Computed values

## TaH (Cccm)
r²SCAN results
highest Γ-point phonon frequency without LO–TO splitting: 1467 cm-1
lowest optic-mode frequency ω_opt,min: 76 cm-1
vibrational frequency of hydrogen moving in phase with its own copies: 1328 cm-1

## Bi2Br3Cl3 (P3)
r2SCAN+rVV10 results
highest Γ-point phonon frequency without LO–TO splitting: 263 cm-1
dominant Raman peak position (120–400 cm⁻¹ window): 183 cm-1
Raman scattering efficiency of the strongest peak in the 120–400 cm⁻¹ range: 2109.4 10⁻⁹ per cm and steradian
total Raman scattering efficiency in the 120–400 cm⁻¹ range (excluding LO modes): 4474.8 10⁻⁹ per cm and steradian
Raman area ratio A_peak/A_total (strongest peak within 120–400 cm⁻¹ over full spectrum): 37 %

## hexagonal SrGa2As2 (P63/mmc, hexagonal)
r²SCAN results
highest Γ-point phonon frequency without LO–TO splitting: 275 cm-1

## tetragonal LaAu3In4 (P4/mmm, tetragonal)
r²SCAN results
highest Γ-point phonon frequency without LO–TO splitting: 157 cm-1
lowest optic-mode frequency ω_opt,min: 31 cm-1
vibrational frequency of lanthanum moving in phase with its own copies: 64 cm-1

## KRu2P2 (I4/mmm)
r²SCAN results
highest Γ-point phonon frequency without LO–TO splitting: 379 cm-1
lowest optic-mode frequency ω_opt,min: 95 cm-1
vibrational frequency of potassium moving in phase with its own copies: 103 cm-1

## orthorhombic CaCl2 (Pnnm, orthorhombic)
r2SCAN+rVV10 results
highest Γ-point phonon frequency without LO–TO splitting: 254 cm-1
frequency ω of the phonon with the highest Raman intensity: 213 cm-1
Raman efficiency of the most intense line above 50 cm⁻¹: 13.1 10⁻⁹ per cm and steradian
total Raman dS/dΩ (non-LO modes with ω > 50 cm⁻¹): 48.2 10⁻⁹ per cm and steradian
Raman peak area ratio A_strongest/A_total for non-LO modes above 50 cm⁻¹: 27 %

## cubic Li2MgSi (F-43m, cubic)
r²SCAN results
highest Γ-point phonon frequency without LO–TO splitting: 360 cm-1
lowest optic-mode frequency ω_opt,min: 215 cm-1
r.m.s. frequency √⟨ω²⟩ of the vibrational modes: 260 cm-1

## GeBrF (P212121)
r2SCAN+rVV10 results
highest Γ-point phonon frequency without LO–TO splitting: 439 cm-1
dominant Raman peak position (120–400 cm⁻¹ window): 199 cm-1
Raman scattering efficiency of the strongest peak in the 120–400 cm⁻¹ range: 1089.3 10⁻⁹ per cm and steradian
total Raman scattering efficiency in the 120–400 cm⁻¹ range (excluding LO modes): 1600.9 10⁻⁹ per cm and steradian
Raman area ratio A_peak/A_total (strongest peak within 120–400 cm⁻¹ over full spectrum): 38 %

## tetragonal Rb2PdO2 (I4/mmm, tetragonal)
PBEsol results
highest Γ-point phonon frequency without LO–TO splitting: 710 cm-1
wavenumber of the most intense infrared absorption band: 710 cm-1
ratio of strongest-line to total infrared intensity (I_max/I_tot): 62 %
IR intensity of the strongest mode: 599 km/mol per formula unit
total integrated infrared absorption intensity per unit volume: 8.32 km/mol per Å³

## SiOSe (P21/c)
r2SCAN+rVV10 results
highest Γ-point phonon frequency without LO–TO splitting: 1099 cm-1
dominant Raman peak position (120–400 cm⁻¹ window): 329 cm-1
Raman scattering efficiency of the strongest peak in the 120–400 cm⁻¹ range: 256.9 10⁻⁹ per cm and steradian
total Raman scattering efficiency in the 120–400 cm⁻¹ range (excluding LO modes): 693.6 10⁻⁹ per cm and steradian
Raman area ratio A_peak/A_total (strongest peak within 120–400 cm⁻¹ over full spectrum): 19 %

## Ta3SnH2 (P42/mmc)
r²SCAN results
highest Γ-point phonon frequency without LO–TO splitting: 1595 cm-1
lowest optic-mode frequency ω_opt,min: 70 cm-1
vibrational frequency of hydrogen moving in phase with its own copies: 1315 cm-1

## NaCo(CO3)2 (P-31c)
r²SCAN results
highest Γ-point phonon frequency without LO–TO splitting: 1436 cm-1
wavenumber of the most intense infrared absorption band: 1387 cm-1
ratio of strongest-line to total infrared intensity (I_max/I_tot): 85 %
IR intensity of the strongest mode: 7935 km/mol per formula unit
total integrated infrared absorption intensity per unit volume: 95.71 km/mol per Å³

## antiperovskite SrPt3P
r²SCAN results
highest Γ-point phonon frequency without LO–TO splitting: 429 cm-1
lowest optic-mode frequency ω_opt,min: 9 cm-1
vibrational frequency of strontium moving in phase with its own copies: 134 cm-1

## trigonal BaPO3 (P321, trigonal), window: 120 400
r²SCAN results
highest Γ-point phonon frequency without LO–TO splitting: 1113 cm-1

## orthorhombic SnICl (Pnma, orthorhombic)
r2SCAN+rVV10 results
highest Γ-point phonon frequency without LO–TO splitting: 223 cm-1
frequency ω of the phonon with the highest Raman intensity: 90 cm-1
Raman efficiency of the most intense line above 50 cm⁻¹: 2280.7 10⁻⁹ per cm and steradian
total Raman dS/dΩ (non-LO modes with ω > 50 cm⁻¹): 7840.5 10⁻⁹ per cm and steradian
Raman peak area ratio A_strongest/A_total for non-LO modes above 50 cm⁻¹: 29 %

## NaReO4 (I41/a)
r²SCAN results
highest Γ-point phonon frequency without LO–TO splitting: 991 cm-1
dominant Raman peak position (120–400 cm⁻¹ window): 339 cm-1
Raman scattering efficiency of the strongest peak in the 120–400 cm⁻¹ range: 98.9 10⁻⁹ per cm and steradian
total Raman scattering efficiency in the 120–400 cm⁻¹ range (excluding LO modes): 270.4 10⁻⁹ per cm and steradian
Raman area ratio A_peak/A_total (strongest peak within 120–400 cm⁻¹ over full spectrum): 13 %